Computed values

ordered Mg0.25Zn0.75S0.5Te0.5 [C2, no. 5], under uniaxial strain of +1.6% in the [100] direction, other dimensions fixed
functional: GW (G0W0@r2SCAN)
calculated smallest direct gap: 2.911 eV

PbInFeF6 [P3m1]
functional: HSE06
calculated band gap E_g: 2.2 eV

Sc2InAl3N6 [P3m1, no. 156]
functional: PBEsol
formation energy per atom: -1.2 eV per atom

CuPb2As3 [Cc, no. 9]
functional: HSE06
near-Fermi-level density of states (DOS, window half-width ≈ 0.4 eV): 0.117 states/eV per atom

RbCs2TeF [P4/mmm]
functional: SevenNet-0 (machine-learned potential)
lowest zone-centre optic mode frequency (negative when imaginary): 24.08 cm⁻¹

CuGa5Te8 [P-42m, no. 111]
functional: PBEsol
lowest zone-centre optic mode frequency (negative when imaginary): 41.70 cm⁻¹
direction-averaged lattice contribution to the thermal conductivity at room temperature: 3.428 W m-1 K-1
κ_lat ⊥ c at room temperature: 3.597 W m-1 K-1
lattice contribution to the c-axis thermal conductivity at room temperature: 3.090 W m-1 K-1
mean phonon thermal conductivity κ_ph at room temperature, excluding phonon-isotope scattering: 3.483 W m-1 K-1

AgAl2O3I [Cm, no. 8]
functional: r²SCAN
near-Fermi-level density of states (DOS, window half-width ≈ 0.2 eV): 0.043 states/eV per atom

NbSn3S8 [P-3m1, no. 164], at 1 gigapascals
functional: LDA
mean atomic volume: 21 Å3/atom

Y3LuB4 [Cm, no. 8], +1.6% (001) biaxial strain
functional: PBEsol
near-Fermi-level density of states (DOS, window half-width ≈ 0.2 eV): 0.647 states/eV per atom
energy difference ΔE with respect to the unstrained lattice: 5.656 meV/atom
mean biaxial stress (tension positive): 3.100 GPa

chalcopyrite silver gallium disulfide [I-42d, no. 122], -1.5% (110) biaxial strain
functional: DD-r2SCANH
calculated smallest direct gap: 2.648 eV
experiment: unstrained AgGaS2 (I-42d): band gap 2.6 eV

HgC2N2S2 [P-1, no. 2], lattice fixed to that of MnC2N2S2
functional: MN15
calculated band gap E_g: 4.8 eV

Ba3Lu2O7 [I4/mmm, no. 139]
functional: PBEsol
lowest zone-centre optic mode frequency (negative when imaginary): 52.39 cm⁻¹

Ba6Sr2CaZn3 [Cmm2, no. 35]
functional: r2SCAN+SOC
formation energy per atom: -0.1 eV per atom

ordered Ge0.5SiSn0.5C [I-4m2, no. 119]
functional: LDA (VWN)
near-Fermi-level density of states (DOS, window half-width ≈ 0.2 eV): 0.176 states/eV per atom

BaAu2 [P6/mmm, no. 191]
functional: PBEsol
remark: doubtful
near-Fermi-level density of states (DOS, window half-width ≈ 0.2 eV): 0.370 states/eV per atom
mean Fermi velocity ⟨v_F⟩: 5.912 10⁵ m/s

BaSnS2 [Pm]
functional: r²SCAN
lowest zone-centre optic mode frequency (negative when imaginary): 65.63 cm⁻¹

YFeB [P4/nmm, no. 129]
functional: LDA
remark: doubtful: the result may owe much to the strain of another method's geometry
magnetic moment per atom: 0.4 μ_B/atom

YInN2 [Pmn21]
functional: PBEsol
remark: without LO-TO splitting
highest optical phonon frequency at Γ: 569 cm⁻¹

HgZnSe2 [I-42d]
functional: WC
remark: doubtful: it includes the strain energy of another functional's geometry
formation energy per atom: -0.4 eV per atom

TiRhP [F-43m, no. 216]
functional: HSE06
calculated smallest direct gap: 2.848 eV
harmonic mean of the directional hole effective masses: 0.515 m0

SrCuO2 [Cmcm, no. 63], at 2.5 gigapascals
functional: optB88-vdW
mean atomic volume: 14 Å3/atom

ordered CdS0.2Se0.6Te0.2 [R3m, no. 160], -2.4% uniaxial deformation along [11-20]
functional: PET-MAD-S 1.6 (machine-learned potential)
lowest zone-centre optic mode frequency (negative when imaginary): 22.29 cm⁻¹

ordered Cd0.6Hg0.4S [R3m, no. 160], under uniaxial strain of -3% in the [0001] direction, other dimensions fixed
functional: r²SCAN
lowest zone-centre optic mode frequency (negative when imaginary): 17.09 cm⁻¹

AgCd2AlTe4 [I-42m, no. 121], +1.5% (001) biaxial strain
functional: r²SCAN
lowest zone-centre optic mode frequency (negative when imaginary): 33.42 cm⁻¹

ZrTi3Mo6Cr2 [R3m]
functional: MACE-MPA-0 (machine-learned potential)
mean atomic volume: 16 Å3/atom

CaScTaCu2 [I-4m2]
functional: r²SCAN
remark: doubtful: two programs disagree under PBEsol
near-Fermi-level density of states (DOS, window half-width ≈ 0.2 eV): 1.229 states/eV per atom
direction-averaged Drude plasma frequency: 2.210 eV
free-carrier plasma energy in the ab plane: 2.266 eV
unscreened plasma frequency along c: 2.095 eV
mean ρ_0 × λ over crystal directions: 21.11 10⁻¹⁶ Ω m²
in-plane ρλ product: 21.25 10⁻¹⁶ Ω m²

hcp Ru [P63/mmc], +1.5% uniaxial strain along [0001]
functional: r²SCAN
remark: doubtful
energy difference ΔE with respect to the unstrained lattice: 5.151 meV/atom

PbFCl-type lanthanum sulfofluoride
functional: HSE06
calculated band gap E_g: 2.4 eV
experiment: optical gap 3.0 eV (tetragonal, PbFCl type, diffuse reflectance)

Cd2SnPbGe2P2As2 [P1, no. 1], -1.6% (100) biaxial strain
functional: r²SCAN
mean atomic volume: 24 Å3/atom

Sr2Au [Pnnm]
functional: HISS
near-Fermi-level density of states (DOS, window half-width ≈ 0.2 eV): 0.552 states/eV per atom

Mo2Ge3 [I4/mmm, no. 139]
functional: PBEsol+DMFT
calculated band gap E_g: 0.0 eV

ordered Mg0.4Zn0.6S0.8Se0.2 [R3m, no. 160]
functional: LDA
formation energy per atom: -1.1 eV per atom